Simulation summary

When the reaction CH3CH2I* → CH2CH2I* + H* on Ru(0001) precovered with 2.9 tmm per nm² (1.02 nm² cell, tmm: trimethylenemethane) is calculated with harmonic transition-state theory on rev-vdW-DF2 (remark: this method missed its lab check on clean surfaces' barriers; an adsorbed state may be short-lived; further bonds break past the saddle), the log10 of the backward rate constant in s⁻¹ (300 °C, per site at unit coverages) is 10.2. We ran harmonic transition-state theory on rev-vdW-DF2 on the Ir(cod)(Cp)* → Ir(cyclo-CH$_2$CH$_2$CHCHCH$_2$CHCHCH)(Cp)* + H* step on Ir(100) (cod: 1,5-cyclooctadiene) (remark: this method missed its lab check on barriers; an adsorbate's ring lies on the surface, and has nearly left its metal) and found that its log10 of the backward rate constant in s⁻¹ (300 °C, per site at unit coverages) is -21.8.